Ce4Pu3O12 [P-1]; hybrid DFT (HSE06); calculated band gap 0.6 eV
NiRuAl₂ [Fm-3m]; DFT (r2SCAN); calculated band gap 0.0 eV